Calculated properties

* single bismuth atom on the (0001) face of magnesium: r2SCAN+rVV10 closest Mg separation at the energetically most favourable adsorption site 2.83 angstrom, vertical distance above the outermost atom of the clean surface, at the minimum-energy site 2.01 angstrom, Hirshfeld spin moment (absolute value) of the adsorbed atom at its global-minimum adsorption site 0.00 Bohr magnetons